When the reaction Al(C2H5)2* + F* + C2H6(g) → Al(C2H5)3* + HF(g) at the added Al atom (originally bonded to 5 F) on α-AlF3(01-12) + 1 AlF3 (1.92 nm² slab cell) is calculated with RPBE//r2SCAN+rVV10 (remark: not checked against measurements; a state may be metastable), the ΔE_uptake of the ligand is 3.06 eV.

We ran rev-vdW-DF2//r2SCAN+rVV10 on the reaction Al(CH3)* + F* + CH4(g) → Al(CH3)2* + HF(g) at a top Al atom (originally bonded to 3 O and 3 F) on F-terminated α-Al2O3(0001) (15.3 F/nm²) (1.37 nm² slab cell) (remark: not checked against measurements) and found that its ΔE_uptake of the ligand is 3.14 eV.

When the reaction Hf* + F* + Zn(C2H5)2(g) → Hf(C2H5)* + ZnF(C2H5)(g) at a top Hf atom (originally bonded to already come out onto the surface, 6.3 Å from its site, and has 6 F) on fluorinated monoclinic HfO2(-111), with 18.3 F per nm² (in a rebuilt form of the surface, 1.31 nm² cell) is calculated with RPBE//r2SCAN+rVV10 (remark: not checked against measurements; the surface has many rebuilt forms, and lower ones may exist; the surface is metastable, as it has a lower form), the ΔE_uptake of the ligand is 1.22 eV.